| formula | case | theory | remark | BE of occupied level 31 (levels counted from the highest, degeneracies grouped) [eV] | BE of occupied level 32 (levels counted from the highest, degeneracies grouped) [eV] | BE of occupied level 33 (levels counted from the highest, degeneracies grouped) [eV] | BE of occupied level 34 (levels counted from the highest, degeneracies grouped) [eV] | BE of occupied level 35 (levels counted from the highest, degeneracies grouped) [eV] | BE of occupied level 36 (levels counted from the highest, degeneracies grouped) [eV] |
|---|---|---|---|---|---|---|---|---|---|
| gaseous CuH(dmap) | name: (1-dimethylamino-2-propoxo)hydridocopper | G0W0@ωB97X-D3(BJ)//ωB97X-D3(BJ) | not checked against measurements | 16.4 | 17.1 | 17.2 | 18.9 | 20.7 | 22.9 |
| gaseous NiCl2(OMe2) | name: dichloro(dimethyl ether)nickel | G0W0@ωB97X-D3(BJ)//ωB97X-D3(BJ) | not checked against measurements | 22.8 | 24.0 | 24.2 | 24.2 | 24.5 | 33.6 |